Compound	Symmetry	Functional	Remark	Heat of formation [eV/atom]
HfTa2S2Se4	P3m1	rev-vdW-DF2	-	-1.03
MgAu4P2	P42/mnm	r2SCAN	-	-0.05
MgCu₂GeSe₄	I-4, #82	PET-OMAD-S (machine-learned potential)	-	-0.46
Mn₂W₅	C2/m, #12	mBEEF	doubtful: it includes the strain energy of another functional's geometry	0.21
AuIn2BiSe2	I-4m2	r2SCAN+SOC	-	-0.22
Al5P2AsSb2	Cc	PBEsol	doubtful: it relaxed to a cell whose proportions differ from the given one's by over 8%	-0.32
Pb₂Cd₃SeTe₄	I4mm, #107	SevenNet-0 (machine-learned potential)	-	-0.37
Cu₂Ge	Fm-3m, #225	HSE06	doubtful: it includes the strain energy of another functional's geometry	0.17
Ca₄HgSn₂	R-3m, #166	LDA	-	-0.74
In₂NBi	P4/nmm, #129	PBEsol	-	0.28
Y₃PS₂	C2/c, #15	PBEsol	-	-2.04
Pb₄Sn₂STe₅	P3m1, #156	HSE06	doubtful: it includes the strain energy of another functional's geometry	-0.39
NaInSb	P1	PET-OMAD-S (machine-learned potential)	-	-0.25
BaLi₂SiS₃Se	P1, #1	PBEsol	doubtful: it relaxed to a cell whose proportions differ from the given one's by over 8%	-1.37
Ag₄TeSeS₆	P1, #1	r2SCAN	-	-0.06
TaNbReS₆	Cm, #8	PET-MAD-S 1.6 (machine-learned potential)	doubtful: it includes the strain energy of another functional's geometry	-0.99
Cr₃Pt₅	P4/mmm, #123	HSE06	-	-0.31
Tl₂AuI₃Br₂	P-1, #2	PBEsol	-	-0.56
Zr2Si5C7	R3m	PET-OMat-S (machine-learned potential)	-	-0.06
ZrSn₂Te₆	P-31c, #163	r2SCAN+D3(BJ)	-	-0.39
InGa₃P₃As	R3m, #160	PBEsol	-	-0.29
La₁₂Zn₃Al	P4/mmm, #123	r2SCAN+SOC	doubtful: it includes the strain energy of another functional's geometry	-0.12
Ag₃CuSe₂	Ibam, #72	vdW-DF3-opt1	doubtful: it includes the strain energy of another functional's geometry	0.00
CdHg₃ZnSe₅	Imm2, #44	rMS-RPBEl	doubtful: it includes the strain energy of another functional's geometry	-0.32
Al₃B₅N₅As₃	P3m1, #156	PBEsol	-	-0.32
PtS₂O₈	C2/m, #12	r2SCAN	doubtful: it includes the strain energy of another functional's geometry	-1.06
C₁₀H₈Br₂Cl₂Sb₂Pt	P-1, #2	PET-MAD-S 1.6 (machine-learned potential)	doubtful: it includes the strain energy of another functional's geometry	0.02
MgHg2ZnTe4	R3m	HSE06	-	-0.53
Pb₃CdSe₄	P4/mmm, #123	LDA	-	-0.47
Ca₂Ir₄ZnGa₃	P-4m2, #115	optB88-vdW	doubtful: it includes the strain energy of another functional's geometry	-0.57
Ti₃Br₂Cl₄	P3m1, #156	LDA	doubtful: it includes the strain energy of another functional's geometry	-1.86
TaPtS4	P2/m	rev-vdW-DF2	-	-0.70